Simulation summary

vdW-DF-cx run on cubic MgScRhZn (F-43m, No. 216) finished: electronic DOS in a window of about ±0.4 eV centered on the Fermi energy = 0.618 states/eV per atom
r2SCAN+SOC run on PtZnIn (F-43m), (110) surface, 8.7 Å film finished: E_vac − EF = 4.37 eV
MS-B86bl run on HfTaSe2Te2 (C2/m) (remark: doubtful: it includes the strain energy of another functional's geometry) finished: E_form = -0.75 eV atom⁻¹
r2SCAN+D3(BJ) run on trigonal V2W (P-3m1, No. 164) finished: average volume per atom = 13.9 Å³/atom